Simulation summary

| crystal | symmetry | system | functional | remark | result |
|---|---|---|---|---|---|
| AuF$_2$ | Cmce | sheet, thickness 1 layer | HSE06+D3(BJ) | - | calculated band gap 0.00 eV |
| Ni$_2$SeTe$_2$ | P-1 | (010)-oriented surface, thickness t = 10.6 Å | HSEsol | - | work function 5.20 eV |
| NiSe$_2$ | P-3m1 | sheet, thickness 1 layer | HSE06+D3(BJ) | - | calculated smallest direct gap 1.251 eV |
| GaCu$_2$Ni$_3$ | P-3m1 | - | PET-OMat-S (machine-learned potential) | without LO-TO splitting | top optical phonon 257 cm-1 |
| VTiCl$_6$ | C2/m | Co$_{V}$, 1 out of 4 | HSE03 | - | calculated widest gap near the Fermi level 1.175 eV; calculated gap between filled and empty levels 1.175 eV; net spin moment of the cell 0.000 μB; largest spin moment on one atom 2.671 μB |
| A15 CoV$_3$ | - | - | TM | - | density of states within about 0.4 eV of the Fermi level 1.010 states/eV per atom |
| SrSbAsO6 | P312 | neutral Cu interstitial, 27-atom cell | HSE | - | calculated widest gap near the Fermi level 2.952 eV; calculated gap between filled and empty levels 0.000 eV |
| Ni4Al | Imma | (001) surface, 17.8 Å film | r²SCAN | - | net moment 0.31 μB/atom |
| Zn$_2$MgS$_3$ | Imm2 | (010)-oriented surface, thickness t = 17.4 Å | sX-LDA | - | calculated band gap 3.36 eV |
| CoRuMnSi | F-43m | - | r²SCAN | - | density of states within about 0.2 eV of the Fermi level 0.461 states/eV per atom; mean Fermi velocity 1.801 10⁵ m/s; spin polarisation near the Fermi level 86.77 %; largest spin moment on one atom 3.136 μB |
| CuLa$_2$O$_4$ | Cmce | S$_{O}$ (6-fold site), 1 out of 16 | MACE-MPA-0 (machine-learned potential) | - | substitution energy 3.16 eV |
| TiLaO$_3$ | R-3c | F$_{O}$, 1 out of 18 | MS1 | doubtful: it includes the strain energy of another functional's geometry | substitution energy 1.54 eV |
| La3Pt2Si4 | C2/m | - | HSE | doubtful: it includes the strain energy of another functional's geometry | energy of formation -1.16 eV/atom |
| ZnCd$_6$S$_4$Se$_3$ | R3m | Sb$_{S}$ (site 3 of 4), 1 out of 12 | AM05 | doubtful: it includes the strain energy of another functional's geometry | substitution energy 2.81 eV |
| Rh$_2$Ta | Cmcm | (001)-oriented surface, thickness t = 9.7 Å | vdW-DF2 | - | density of states within about 0.2 eV of the Fermi level 0.679 states/eV per atom |
| Pt$_2$RhCoFe$_8$ | C2/m | - | GGA-PBEsol | - | energy of formation -0.03 eV/atom |